DFT results

amorphous SiO2 with 4.1 OH per nm², band of the symmetric C-H stretch of CH2 bonded to two C (one mode per cell) at the reacting site before the step O-H* + O-Ru(EtCp)* → (O)2Ru* + EtCpH (earlier: Ru(EtCp)(dmpd) binds at O-H and loses dmpd as Hdmpd; dmpd = 2,4-dimethylpentadienyl), 1.5 nm² cell
functional: r2SCAN+rVV10
remark: one small patch, and a learned potential made the glass
d_avg of the bonds involved in the stretching mode: 1.099 Å
Cartesian interatomic force constant along the bond: 28.2 eV/Å²